[LAK on r2SCAN geometries] amorphous InGaZnO4 generated with a cooling rate of 270 K/ps, Zn atom (bonded to 4 O; 3.78 Å from the defect) at an O vacancy holding one H (charge -1; as H on metal; the missing O was bonded to 2 In and 1 Ga; nearest metals Ga at 1.6 Å, In at 2.1 Å, In at 2.7 Å, Ga at 3.5 Å and Ga at 3.6 Å) (remark: such values missed their lab check; a learned potential made the glass; it may ionize in a larger cell; metals trap two of the electrons, and in HSE06 such forms are almost never as stable as charge +1): ⁶⁷Zn quadrupole coupling constant (C_Q) = -21.4 MHz